Q: What does hybrid DFT (HSE06) give for Cu2TbAg6K5F32 (P2) (remark: 4f levels left out)?
A: The calculated band gap is 3.73 eV.

Q: What does hybrid DFT (HSE06) give for ThRa2O4 (Pbam)?
A: The calculated band gap is 4.18 eV.

Task: estimate the hybrid DFT (HSE06) result for Fe3GaO6 (C2/c).
Answer: calculated band gap 2.70 eV

Q: What does DFT (r2SCAN) give for ReMnGe2 (P63/mmc)?
A: The calculated band gap is 0.00 eV.